Computed values

1. Mg3La2YAg3 (space group Amm2): BEEF-vdW density of states within about 0.4 eV of the Fermi level 0.991 states/eV per atom
2. Ta3W3C2N4 (space group P3m1), neutral N vacancy (site 1 of 4), 48-atom cell, from the pure elements: r²SCAN formation energy 4.05 eV
3. monoclinic In5Ga3TeSe7 (space group #6): optB88-vdW (remark: doubtful: it includes the strain energy of another functional's geometry) formation energy -0.48 eV/atom
4. triclinic Ba2Sn2Sb3 (space group #2), neutral Sn_Sb (site 2 of 3), 28-atom cell: GGA-PBEsol density of states within about 0.4 eV of the Fermi level 0.342 states/eV per atom